[r²SCAN] tetragonal RhGaMgO4 [P4122], at 300 K: lattice contribution to the thermal conductivity = 32 W/(m K), κ_L (isotopically pure) = 32 W/(m K), polycrystalline lattice thermal conductivity (100 nm grain size) = 11 W/(m K), phonon thermal diffusivity = 11 mm²/s, heat capacity at constant volume (C_v) = 2.82 MJ/(m³ K), heat-capacity-weighted mean anharmonic linewidth relative to frequency (%) = 0.88